Si vacancy with added 2 H near the interface of SiO2 on the polar faces of 4H-SiC, in the 4H-SiC, 0.7 Å away from interface 1 with SiO$_2$, Si face (0001); HISS (remark: one site in one model; one charge is only metastable; the passivant doesn't stay bonded at the defect; the defect moves or rebonds away from this site; includes a wider rearrangement of the stack; its depth differs with its charge; a broken-symmetry spin state; the same calculation in HSE06 missed its lab check); E$_t$ − E$_v$ (+2/0), 4H-SiC -0.41 eV